DFT results

At the r2SCAN+rVV10 level, Bi3AsTe3 [P21/m] shows a shear modulus of elasticity of 18 GPa and a Young's modulus (Y) of 45 GPa.

According to r2SCAN+U, lanthanum neptunium oxide (LaNpO₄) [No. 123] has a shear modulus of elasticity of 59 GPa and a Young's modulus (Y) of 159 GPa.

At the r²SCAN level, H₇In₆O₁₄Sn [No. 1] shows a shear modulus of elasticity of 66 GPa and a Young's modulus (Y) of 170 GPa.

At the r²SCAN level, Ca3YO4 [R-3m] shows a shear modulus of elasticity of 85 GPa and a Young's modulus (Y) of 208 GPa.

At the GGA-PBEsol level, calcium scandium nitride (Ca₁₀Sc₂N₇) [No. 164] shows a shear modulus of elasticity of 19 GPa and a Young's modulus (Y) of 50 GPa.

According to r²SCAN, hafnium titanium silicide (HfTiSi) [No. 189] has a shear modulus of elasticity of 97 GPa and a Young's modulus (Y) of 240 GPa.

According to GGA-PBEsol, B1 NZr has a shear modulus of elasticity of 161 GPa and a Young's modulus (Y) of 404 GPa. In the lab, NZr (Fm-3m) shows a shear modulus of 153 GPa (rock salt, average shear modulus) and a Young's modulus of 510 GPa (fcc).

According to r2SCAN+rVV10, niobium vanadium oxide (NbVO₅) [No. 8] has a shear modulus of elasticity of 46 GPa and a Young's modulus (Y) of 123 GPa.

According to r²SCAN, Ca3Al2Ge3O12 [I41/acd] has a shear modulus of elasticity of 95 GPa and a Young's modulus (Y) of 239 GPa.

According to r²SCAN, calcium gallium carbide (CaGaC₃) [No. 191] has a shear modulus of elasticity of 81 GPa and a Young's modulus (Y) of 198 GPa.

At the r2SCAN+U level, BCr₃O₆ [No. 62] shows a shear modulus of elasticity of 123 GPa and a Young's modulus (Y) of 311 GPa.

According to r²SCAN, Cs5KTi2O7 [P-1] has a shear modulus of elasticity of 15 GPa and a Young's modulus (Y) of 38 GPa.

At the r2SCAN+rVV10 level, Na₃SbSe₃ [No. 198] shows a shear modulus of elasticity of 13 GPa and a Young's modulus (Y) of 33 GPa.

According to GGA-PBEsol, cobalt beryllium silicide (Co₃BeSi₄) [No. 166] has a shear modulus of elasticity of 83 GPa and a Young's modulus (Y) of 218 GPa.

According to r²SCAN, the Nb-Cu-Ga compound NbCuGa₂ [No. 123] has a shear modulus of elasticity of 85 GPa and a Young's modulus (Y) of 215 GPa.

At the r2SCAN+rVV10 level, rubidium erbium cadmium chloride (RbErCdCl₆) [No. 149] shows a shear modulus of elasticity of 6 GPa and a Young's modulus (Y) of 15 GPa.

According to r²SCAN, cesium cerium oxide (Cs₂CeO₃) [No. 36] has a shear modulus of elasticity of 14 GPa and a Young's modulus (Y) of 37 GPa.

According to r²SCAN, tantalum carbide (TaC) [No. 194] has a shear modulus of elasticity of 222 GPa and a Young's modulus (Y) of 546 GPa. In experiments on TaC (Fm-3m), the shear modulus is 221 GPa and the Young's modulus is 560 GPa.

At the r²SCAN level, lithium silver aluminum sulfide (LiAgAl₂S₄) [No. 82] shows a shear modulus of elasticity of 23 GPa and a Young's modulus (Y) of 62 GPa.

At the r²SCAN level, Zn2AsSe [P-4m2] shows a shear modulus of elasticity of 23 GPa and a Young's modulus (Y) of 62 GPa.

According to r²SCAN, GdH₂O₂Y [No. 122] has a shear modulus of elasticity of 77 GPa and a Young's modulus (Y) of 193 GPa.

According to r²SCAN, HfOSe [No. 198] has a shear modulus of elasticity of 61 GPa and a Young's modulus (Y) of 161 GPa.

At the r²SCAN level, COZr₂ [No. 141] shows a shear modulus of elasticity of 137 GPa and a Young's modulus (Y) of 338 GPa.

According to r2SCAN+rVV10, titanium beryllium antimonide (Ti₅BeSb₃) [No. 193] (spin-restricted) has a shear modulus of elasticity of 89.6 GPa and a Young's modulus (Y) of 218 GPa.